DFT results

Formula  Symmetry  Case  Method  Remark  Result
PuIn3 intermetallic  P4/mmm, no. 123  biaxial ε∥ = +0.8%, (001) plane  DFT (PBEsol)  not the ground state  density of states within about 0.4 eV of the Fermi level 2.031 states/eV per atom; largest spin moment on one atom 5.138 μB; energy relative to the unstrained cell 0.936 meV/atom; mean in-plane stress, positive in tension 0.822 GPa
Sc4Co2NiZn intermetallic  R-3m, no. 166  -  MGGAC  -  calculated band gap 0.00 eV
magnesium chromium vanadium selenide (MgCr3VSe8)  R3m, no. 160  -  PET-OMat-S (machine-learned potential)  -  elastic constant C44 18.55 GPa; Poisson's ratio (Hill average) 0.309; longitudinal speed of sound in a polycrystal 3.891 km/s; transverse speed of sound in a polycrystal 2.046 km/s; elastic Debye temperature 243.4 K
In2SnI6  R3  -  rev-vdW-DF2  -  calculated smallest direct gap 1.405 eV
HfZrTi2Ni2Ru2  P-4m2  -  DFT (r2SCAN)  -  bulk modulus 182 GPa
CuAg5  Cmmm  -1.5% biaxial strain in the (001) plane  EAM (force field)  -  energy relative to the unstrained cell 2.142 meV/atom; mean in-plane stress, positive in tension -1.532 GPa
C11H12FIN4O3  P1, no. 1  at 0.5 gigapascals  rVV10  -  hole mass (harmonic mean over directions) 2.171 m_e
C3 P1 Sc4  R-3m, no. 166  -  DFT (r2SCAN)  -  elastic constant C33 189.0 GPa; elastic constant C44 78.18 GPa; Poisson's ratio (Hill average) 0.289; longitudinal speed of sound in a polycrystal 7.862 km/s; transverse speed of sound in a polycrystal 4.285 km/s; elastic Debye temperature 587.6 K